DFT (r2SCAN) gives AlIr (No. 221) a mean Bader charge on iridium of -2.33 e and a mean Bader charge on aluminum of 2.33 e.